Computed values

Formula & Space group & System & Method & Result \\
\hline
Au4Nb & I4/m, no. 87 & ε = -2.4% along [001], all other strain components zero & DFT (r2SCAN) & density of electronic states g(E) within roughly 0.2 eV on either side of the Fermi level 0.893 states/eV per atom; elastic strain energy 6.789 meV per atom; applied uniaxial stress (σ > 0 for tension) -5.175 GPa \\
PbSr2BaSb2O & I4mm, no. 107 & - & SevenNet-0 (machine-learned potential) & largest normal-mode wavenumber at the simulation cell's Brillouin-zone center 250.5 cm⁻¹ \\
Ba2AlGa3O8 & P1 & - & hybrid DFT (HSE06) & average volume per atom 15.6 Å3/atom \\
AlSiP & R3m & - & DFT (r2SCAN) & G_Hill 55.94 GPa; Hill Young's modulus E_H 139.3 GPa; single-crystal elastic constant C11 173.0 GPa; single-crystal elastic constant C12 56.71 GPa; single-crystal elastic constant C13 40.55 GPa \\